| Crystal | Case | Method | Remark | Result |
|---|---|---|---|---|
| NO adsorbed on Cl-precovered Ir(111) with 7.8 Cl atoms per nm² | surface cell area 1.03 nm² | RPBE//rev-vdW-DF2 | the same calculation in rev-vdW-DF2 missed its lab check on clean surfaces; the layer rearranges into a higher form than its reference, and a lower one may exist; the search may have missed a lower arrangement of the layer | binding energy to the surface (negative if bound) -1.24 eV; coverage-induced change in adsorption energy from the clean surface (positive if weaker) 0.30 eV |
| Si3H8 on iPr-dad-precovered Ni/Si-terminated NiSi(111) (0.6 iPr-dad/nm²) | 1.54 nm² cell, iPr-dad: 1,4-diisopropyl-1,4-diazabutadiene | r2SCAN+rVV10//rev-vdW-DF2 | the same calculation in rev-vdW-DF2 missed its lab check on clean surfaces; an adsorbed state may be short-lived | binding energy to the surface (negative if bound) -0.64 eV |
| (CH3)3CNH2 adsorbed on Ru(0001) precovered with 1.9 chd per nm² | 1.59 nm² cell, chd: 1,3-cyclohexadiene | RPBE//rev-vdW-DF2 | the same calculation in rev-vdW-DF2 missed its lab check on clean surfaces | binding energy to the surface (negative if bound) 0.20 eV |
| ClF3 adsorbed on germanium (100)-(2×1) with one OH and one H on every dimer, the OH groups lined up on the same side of the row | molecularly adsorbed at 0.78 per nm² | RPBE-D3//r2SCAN+rVV10 | not checked against measurements; at best metastable, as a reacted form is lower in r2SCAN+rVV10 | ΔE_ads (negative means binding) -0.79 eV |
| TiI4 adsorbed on Al-terminated γ-TiAl(110) precovered with 6.6 C2H5 per nm² | 1.37 nm² cell | RPBE//rev-vdW-DF2 | the same calculation in rev-vdW-DF2 missed its lab check on clean surfaces; the surface itself rearranges; may include the slab's own magnetism; the program warned about an electronic state; may include a further rebuilding of the surface | binding energy to the surface (negative if bound) 0.29 eV |
| iPrOH adsorbed on Si(100)-(2×1), with one F on each dimer atom | coverage 0.85 per nm², intact | ωB97M-V//r2SCAN+rVV10 | not checked against measurements | ΔE_ads (negative means binding) -0.70 eV |
| Hf(NEtMe)4 adsorbed on α-cristobalite SiO2(101) with 4.9 F per nm² | coverage 0.61 per nm², intact | rev-vdW-DF2//r2SCAN+rVV10 | not checked against measurements | ΔE_ads (negative means binding) -0.63 eV |
| AlH(CH3)2 adsorbed on (110)-oriented, Al/Rh-terminated RhAl after prior adsorption of 3.0 CH2CHCH2 per nm² | surface cell area 1.01 nm² | RPBE//rev-vdW-DF2 | the same calculation in rev-vdW-DF2 missed its lab check on clean surfaces | binding energy to the surface (negative if bound) -1.24 eV |